Calculated properties

At the r2SCAN+D3(BJ) level, PtS3SeSn in Cm shows a directionally averaged hole effective mass (harmonic mean) of 0.807 mₑ.
According to vdW-DF-cx, Li2TeCl6 in P-31m has a directionally averaged hole effective mass (harmonic mean) of 2.832 mₑ.
At the r2SCAN+D3(BJ) level, a sheet of S3Ti in Cmcm (3 ML) shows a directionally averaged hole effective mass (harmonic mean) of 0.498 mₑ.
At the GLLB-SC level, SnGeSe2S2 in P1 shows a directionally averaged hole effective mass (harmonic mean) of 0.619 mₑ.